r2SCAN+rVV10 predicts that monoclinic OsAs4 (space group No. 14) has an E_form of -0.1 eV per atom.

r2SCANh gives monoclinic CaSeO3 (space group No. 14) an E_form of -2.0 eV per atom.

r2SCAN gives tetragonal Na3AgAl4O8 (space group No. 81) an E_form of -2.6 eV per atom.

r2SCAN gives Ru5OsAl7 (space group I4mm) an E_form of -0.7 eV per atom.

r2SCAN predicts that Mn10Zn2C5 (space group C2/m) has an E_form of -0.1 eV per atom.

r2SCAN+rVV10 predicts that FrPaS3 (space group Pm-3m) has an E_form of -1.8 eV per atom.

r2SCAN+rVV10 predicts that monoclinic HgZn3Ga4As4Te4 (space group No. 6) has an E_form of -0.4 eV per atom.

r2SCAN gives cubic YScMg6 (space group No. 215) an E_form of 0.0 eV per atom.

r2SCAN predicts that orthorhombic MnCoSi (space group No. 62) has an E_form of -0.5 eV per atom.

r2SCANh predicts that monoclinic La8Ga16O35S (space group No. 8) has an E_form of -2.6 eV per atom.

r2SCAN+U gives cubic Rb2CuGaF6 (space group No. 225) (no spin) an E_form of -2.7 eV per atom.

r2SCAN predicts that BiAlO3 (space group R-3) has an E_form of -2.3 eV per atom.

r2SCAN+rVV10 predicts that Mg4As2O (space group R-3) has an E_form of -1.2 eV per atom.

rev-vdW-DF2 predicts that monoclinic Hg3Zr2Ti3Br10 (space group No. 8) has an E_form of -1.0 eV per atom.

r2SCAN gives orthorhombic CsAg2AsSe3S (space group No. 40) an E_form of -0.4 eV per atom.

r2SCAN+rVV10 gives AsSe2 (space group C2) an E_form of -0.1 eV per atom.

r2SCAN predicts that Sc2HfPb2N2 (space group P-3m1) has an E_form of -1.3 eV per atom.

r2SCAN predicts that hexagonal HfFe6Sn6 (space group No. 191) has an E_form of 0.0 eV per atom.

HSE06 gives trigonal CrV4MoO9 (space group No. 147) an E_form of -2.5 eV per atom.

r2SCAN gives orthorhombic LiSiB6 (space group No. 64) an E_form of -0.2 eV per atom.

r2SCAN+rVV10 gives Th2CF (space group R-3m) an E_form of -1.6 eV per atom.

vdW-DF-cx predicts that GaSiSe (space group R-3m) has an E_form of -0.4 eV per atom.

HSE06 predicts that tetragonal Zn12TiS13 (space group No. 82) has an E_form of -1.0 eV per atom.

r2SCAN gives Ta14N14H (space group P-6) an E_form of -1.2 eV per atom.

r2SCAN+rVV10 predicts that orthorhombic Ba2In2Se5 (space group No. 61) has an E_form of -1.5 eV per atom.

r2SCAN gives tetragonal Ti2GaAl (space group No. 123) an E_form of -0.5 eV per atom.

r2SCAN predicts that orthorhombic ScWB3 (space group No. 63) has an E_form of -0.7 eV per atom.

r2SCAN gives cubic Mg6Cu16Si7 (space group No. 225) an E_form of -0.2 eV per atom.

r2SCAN predicts that Zr15N16 (space group Im-3m) has an E_form of -1.9 eV per atom.

r2SCAN+rVV10 predicts that CaMgSn2N4 (space group R-3m) has an E_form of -0.6 eV per atom.

r2SCAN+rVV10 gives Zr4Ni4Ge3Si (space group P-43m) an E_form of -0.9 eV per atom.

r2SCAN predicts that orthorhombic CsTaWO6 (space group No. 74) has an E_form of -2.7 eV per atom.